First-principles data

| compound | system | functional | remark | result |
|---|---|---|---|---|
| a 6-atom Co cluster on bare CoSi2(111), ending in a Si-Co-Si trilayer | lowest heaped or upright form | r2SCAN+rVV10 | - | shortest Co-Co distance within the cluster 2.24 Å; shortest distance to a surface Si atom 2.21 Å; net Bader charge on the cluster -0.50 e; net Hirshfeld spin moment on the cluster 9.5 μB; adhesion energy against the free cluster frozen in this shape (positive if bound) 15.31 eV |
| Co_6 cluster on the clean α-MoO3(010) surface | most stable isomer not lying flat on the surface | r2SCAN+rVV10 | may include a change of the surface itself; an atom lies within the surface | shortest Co-Co distance within the cluster 2.37 Å; shortest distance to a surface O atom 1.82 Å; net Bader charge on the cluster 4.50 e; net Hirshfeld spin moment on the cluster 11.0 μB; adhesion energy against the free cluster frozen in this shape (positive if bound) 11.84 eV |
| supported 3-atom Co cluster on hydroxylated m-HfO2(-111) bearing 2.3 terminal and 2.3 bridging OH groups per square nanometre | most favorable lying-down configuration | r2SCAN+rVV10 | - | shortest Co-Co distance within the cluster 2.20 Å; shortest distance to a surface O atom 1.93 Å; net Bader charge on the cluster 0.40 e; net Hirshfeld spin moment on the cluster 5.4 μB; adhesion energy against the free cluster frozen in this shape (positive if bound) 4.40 eV |